Calculated properties

At the PBEsol level, CuAu-ordered Ga<sub>0.5</sub>Al<sub>0.5</sub>N (+0.8% equibiaxial strain in (001)) shows an elastic tensor component C<sub>13</sub> of 149.6 GPa, an elastic tensor component C<sub>33</sub> of 258.3 GPa, an elastic tensor component C<sub>44</sub> of 161.9 GPa, a strain energy of 1.093 meV atom⁻¹, a mean in-plane stress σ<sub>∥</sub> (positive = tensile) of 2.045 GPa and a VRH Poisson's ratio of 0.255.